With r2SCAN meta-GGA, we obtain for FeSi-type RuSi a cell volume per atom of 13.0 Å^3/atom. With r2SCAN meta-GGA, we obtain for stannite Cu₂ZnSiTe₄ [#121] a cell volume per atom of 26.6 Å^3/atom. With r2SCAN+U+rVV10, we obtain for triclinic LiCo₈O₁₆ [#2] a cell volume per atom of 9.9 Å^3/atom. Calculations on orthorhombic Ti₂VO₄ [#74] with r2SCAN meta-GGA yield a cell volume per atom of 11.0 Å^3/atom. With r2SCAN meta-GGA, we obtain for tetragonal DyScSb [#129] a cell volume per atom of 25.5 Å^3/atom. With r2SCAN meta-GGA, we obtain for tetragonal YNi₄In₆ [#121] a cell volume per atom of 19.0 Å^3/atom. With r2SCAN meta-GGA, we obtain for rhombohedral BiMg₂FeO₆ [#146] a cell volume per atom of 11.1 Å^3/atom. Calculations on rhombohedral In₆Ti₂O₁₃ [#148] with r2SCAN meta-GGA yield a cell volume per atom of 13.8 Å^3/atom. Calculations on triclinic Na₄Cu₃FeO₈ [#2] with r2SCAN+U yield a cell volume per atom of 10.9 Å^3/atom. With r2SCAN meta-GGA, we obtain for cubic TiMoTc₂ [#225] a cell volume per atom of 14.8 Å^3/atom. Calculations on tetragonal Sc₂HfN₃ [#139] with r2SCAN meta-GGA yield a cell volume per atom of 11.4 Å^3/atom. With optB88-vdW, we obtain for rhombohedral K₂SrAu₄ [#166] a cell volume per atom of 27.2 Å^3/atom. Calculations on MnRuGe [C2/m] with r2SCAN meta-GGA yield a cell volume per atom of 13.9 Å^3/atom. With r2SCAN+rVV10, we obtain for AsTeS3 [P21/m] a cell volume per atom of 24.5 Å^3/atom. With r2SCAN meta-GGA, we obtain for olivine-type CaMgGeO₄ a cell volume per atom of 12.8 Å^3/atom. Calculations on monoclinic In₂Se₅ [#12] with HSE06+D3 yield a cell volume per atom of 25.5 Å^3/atom.